| crystal | space group | system | theory | remark | result |
|---|---|---|---|---|---|
| orthorhombic Ge<sub>4</sub>SiC<sub>3</sub> | Pmm2 | - | r2SCAN+rVV10 | - | lattice parameter along the a axis 3.367 Å; lattice parameter b 6.944 Å; cell length c 5.957 Å; mass density 4.229 g/cc; ⟨d<sub>NN</sub>⟩ 1.911 Å; minimum first-shell distance around Si 1.925 Å |
| tetragonal Ir<sub>2</sub>Al<sub>3</sub> | I4/mmm | - | revTPSS | - | V/N 13.9 Å3/atom |
| trigonal HfPdNiAl | P-3m1 | - | SevenNet-0 (machine-learned potential) | - | elastic constant C<sub>44</sub> 34.44 GPa; VRH Poisson's ratio 0.390; polycrystalline P-wave velocity 4.620 km/s; v<sub>t</sub> (polycrystal) 1.961 km/s; θ<sub>D</sub> from elastic constants 262.8 K |
| cubic ReSTe | F-43m | biaxially strained by +2% in the (111) plane | hybrid DFT (HSE06) | - | calculated E<sub>g</sub> 0.26 eV |
| hexagonal Sc<sub>3</sub>P<sub>2</sub>Bi | P6<sub>3</sub>/mmc | under uniaxial strain of -1.5% in the [0001] direction | DFT (r2SCAN) | - | average transverse strain 0.519 % |
| Pd3InSn2 | P-6m2 | at 4 GPa | SOGGA11 | - | density of states N(E) averaged over approximately E<sub>F</sub> ± 0.2 eV 0.464 states/eV per atom |
| C14H12Br4 | P-1 | at 1.5 GPa | HSE06+D3 | - | maximum distance from H to its first-shell neighbors 1.086 Å; ΔV/V<sub>0</sub> -10.41 % |
| hexagonal Ca<sub>3</sub>Ta<sub>2</sub>O<sub>3</sub>Te<sub>4</sub> | P6<sub>3</sub> | - | DFT (r2SCAN) | doubtful: the average over energy may be far from the value at the Fermi level itself, and can even change the other way | density of states N(E) averaged over approximately E<sub>F</sub> ± 0.4 eV 0.301 states/eV per atom |
| B-Ta<sub>2</sub>O<sub>5</sub> | - | (100) biaxial strain, ε<sub>∥</sub> = +2%, ε<sub>⊥</sub> = 0 | BEEF-vdW | - | CBM effective mass 1.29 m0 |
| orthorhombic UFeSe<sub>3</sub> | Cmcm | - | SevenNet-0 (machine-learned potential) | - | heat of formation -0.71 eV atom⁻¹ |
| monoclinic C<sub>6</sub>H<sub>4</sub>ClNO | P2<sub>1</sub> | - | mTASK | doubtful | CBM effective mass 4.89 m0 |
| triclinic C<sub>16</sub>H<sub>11</sub>N<sub>3</sub> | P-1 | - | HSE06+D3 | - | calculated direct band gap 2.649 eV |
| tetragonal BaSrCa<sub>2</sub>Te<sub>8</sub> | P422 | - | DFT (r2SCAN) | - | CBM effective mass 0.43 m0 |
| TiPtSe3Te | Cm | at 1.5 GPa | vdW-DF-C09 | - | density of states N(E) averaged over approximately E<sub>F</sub> ± 0.2 eV 0.249 states/eV per atom |
| YTaGe | P4/nmm | - | HISS | - | lowest zone-center optical phonon frequency (negative if imaginary) 118.4 cm^-1 |
| LaScCu2O4 | P-3m1 | - | SCAN | - | calculated direct band gap 2.539 eV |
| monoclinic C<sub>18</sub>H<sub>14</sub>N<sub>2</sub>O<sub>2</sub>Se<sub>2</sub> | P2<sub>1</sub>/c | - | rVV10 | without LO-TO splitting | top zone-centre optical mode 3112 cm^-1 |
| Hf5Si3 | P63/mcm | - | AM05 | - | V/N 18.0 Å3/atom |
| YTiPt6 | P4/mmm | - | DFT (PBEsol) | without LO-TO splitting | top zone-centre optical mode 242 cm^-1 |
| tetragonal Sc<sub>2</sub>IrCo | P4/mmm | - | WC | - | net magnetization 0.06 μB/atom |
| tetragonal VIrCoGe | P4mm | - | BLYP+SOC | - | density of states N(E) averaged over approximately E<sub>F</sub> ± 0.2 eV 1.222 states/eV per atom |
| rhombohedral Mg<sub>3</sub>Y<sub>4</sub>Sn | R-3m | - | r2SCAN-L | doubtful: it includes the strain energy of another functional's geometry | heat of formation -0.31 eV atom⁻¹ |
| orthorhombic TlPbI<sub>3</sub> | Cmcm | (001) biaxial strain, ε<sub>∥</sub> = +3.6%, ε<sub>⊥</sub> = 0 | DFT (r2SCAN) | - | E<sub>strain</sub> 12.19 meV per atom; mean in-plane stress σ<sub>∥</sub> (positive = tensile) 1.175 GPa |
| CuInSiTe4 | I-4 | - | hybrid DFT (HSE06) | - | calculated direct band gap 1.965 eV; Hill shear modulus 16.81 GPa; Young's modulus (Voigt–Reuss–Hill average) 41.96 GPa; elastic constant C<sub>11</sub> 44.58 GPa; elastic constant C<sub>12</sub> 13.37 GPa; elastic constant C<sub>13</sub> 23.47 GPa |